DFT results

Compound	Space group	System	Theory	Remark	Result	lab value
rutile O$_{2}$Ru	-	+2.25% shear strain between [100] and [001]	OFR2	-	reflectance at 589 nm 43.35 %; refractive index at 589 nm 0.635; extinction coefficient at 589 nm 1.345; refractive index at 193 nm 2.253; extinction coefficient at 193 nm 1.323	-
Pb3HgTe4	P4/mmm	at 6 GPa	r2SCAN	-	reflectance at 589 nm 63.16 %; extinction coefficient at 589 nm 4.308; refractive index at 193 nm 1.267; extinction coefficient at 193 nm 1.458	-
MgHfZrAg	P4mm	-	revTPSS	-	reflectance at 589 nm 60.81 %; refractive index at 589 nm 2.824; extinction coefficient at 589 nm 3.768; refractive index at 193 nm 1.190; extinction coefficient at 193 nm 1.919	-
GeSi8C	Cm	-	PBEsol	-	reflectance at 589 nm 39.69 %; refractive index at 589 nm 4.375; extinction coefficient at 589 nm 0.352; refractive index at 193 nm 1.088; extinction coefficient at 193 nm 2.782	-
SrMg2Ag	Cmcm	-	PBEsol	-	reflectance at 589 nm 67.74 %; refractive index at 589 nm 2.089; extinction coefficient at 589 nm 4.044; refractive index at 193 nm 0.653; extinction coefficient at 193 nm 1.191	-
O$_{2}$Sr	Pnma, no. 62	+1.6% biaxial strain in the (001) plane, other dimensions held	TPSSh	-	reflectance at 589 nm 6.434 %; refractive index at 589 nm 1.680; extinction coefficient at 589 nm 0.000; refractive index at 193 nm 1.854; extinction coefficient at 193 nm 0.136	-
AsNi$_{5}$Tl	P4/mmm, no. 123	on the lattice of Ni5AlAs	r2SCAN	-	reflectance at 589 nm 62.67 %; refractive index at 589 nm 2.301; extinction coefficient at 589 nm 3.709; refractive index at 193 nm 1.823; extinction coefficient at 193 nm 1.536	-
Sc5Ni	P63/mmc	-	PBEsol	-	reflectance at 589 nm 51.31 %; refractive index at 589 nm 2.658; extinction coefficient at 589 nm 2.908; refractive index at 193 nm 1.056; extinction coefficient at 193 nm 1.656	-
SbSe$_{3}$Te	P2$_{1}$/m, no. 11	at 6 GPa	PBEsol	-	reflectance at 589 nm 62.95 %; refractive index at 589 nm 4.422; extinction coefficient at 589 nm 4.283; refractive index at 193 nm 1.115; extinction coefficient at 193 nm 1.893	-
PbTe	P63/mmc	-1% uniaxial strain along [0001]	PBEsol	-	reflectance at 589 nm 63.08 %; refractive index at 589 nm 4.882; extinction coefficient at 589 nm 4.278; refractive index at 193 nm 0.531; extinction coefficient at 193 nm 1.933	unstrained PbTe (Fm-3m): refractive index = 5.48 (at 18520 nm)
RuAl2	I4/mmm	-2% uniaxial strain along [110]	TASK	-	reflectance at 589 nm 40.37 %; refractive index at 589 nm 4.367; extinction coefficient at 589 nm 0.699; refractive index at 193 nm 2.138; extinction coefficient at 193 nm 2.432	-
AsCu$_{2}$NaSe$_{4}$	P$\bar{4}$2m, no. 111	on the lattice of AgCu2AsSe4	r2SCAN	doubtful: it relaxed to a cell whose proportions differ from the given one's by over 8%	reflectance at 589 nm 43.47 %; refractive index at 589 nm 2.199; extinction coefficient at 589 nm 2.308; refractive index at 193 nm 1.784; extinction coefficient at 193 nm 1.669	-
Ba$_{3}$In$_{2}$O$_{6}$	I4/mmm, no. 139	-	HSE06	doubtful	reflectance at 589 nm 11.88 %	-
LaZn2GeC	Cmcm	+1.6% biaxial strain in the (001) plane	PBEsol	-	reflectance at 589 nm 48.69 %; refractive index at 589 nm 3.219; extinction coefficient at 589 nm 2.701; refractive index at 193 nm 1.198; extinction coefficient at 193 nm 2.025	-
MoNb$_{2}$Se$_{8}$W	Pm, no. 6	+1% biaxial strain in the (001) plane	rev-vdW-DF2	-	reflectance at 589 nm 40.56 %; refractive index at 589 nm 4.334; extinction coefficient at 589 nm 0.846; refractive index at 193 nm 1.348; extinction coefficient at 193 nm 2.183	-
MnP-type IrSi	Pnma, no. 62	-	SCAN	-	reflectance at 589 nm 36.70 %; refractive index at 589 nm 3.732; extinction coefficient at 589 nm 1.090; refractive index at 193 nm 2.663; extinction coefficient at 193 nm 2.268	-
Mg2AsN3	Cmc21	+1.12% shear strain between [100] and [001]	HSE06+BSE	-	reflectance at 589 nm 15.08 %; refractive index at 589 nm 2.270	-
Mg2MoSe5	Cmcm	at 15 GPa	BEEF-vdW	-	reflectance at 589 nm 52.07 %; extinction coefficient at 589 nm 2.951; refractive index at 193 nm 1.937; extinction coefficient at 193 nm 1.909	-
Nb3CuFe2	P4/mmm	-	r2SCAN	-	reflectance at 589 nm 56.09 %; refractive index at 193 nm 1.151	-
Na2MnSnS4	I-4	on the lattice of Na2MnSnSe4	r2SCAN	-	reflectance at 589 nm 17.35 %; refractive index at 589 nm 2.427; extinction coefficient at 589 nm 0.044; refractive index at 193 nm 1.799; extinction coefficient at 193 nm 1.292	-
KHSe	Cc	-	B3PW91	-	reflectance at 589 nm 5.512 %; refractive index at 589 nm 1.614; extinction coefficient at 589 nm 0.000; refractive index at 193 nm 2.169; extinction coefficient at 193 nm 0.272	-
CuNi$_{2}$Sn	Amm2, no. 38	-	r2SCAN	-	reflectance at 589 nm 53.12 %; refractive index at 589 nm 2.191; extinction coefficient at 589 nm 2.917; refractive index at 193 nm 1.603; extinction coefficient at 193 nm 2.094	-
CuHfPb	Pnma, no. 62	-	PBEsol	-	reflectance at 589 nm 52.55 %; refractive index at 589 nm 3.625; refractive index at 193 nm 1.247; extinction coefficient at 193 nm 2.619	-
CaFeO$_{2}$	P4/mmm, no. 123	-	PBEsol	doubtful: two programs disagree under PBEsol	reflectance at 589 nm 44.14 %; extinction coefficient at 589 nm 1.624; extinction coefficient at 193 nm 0.793	-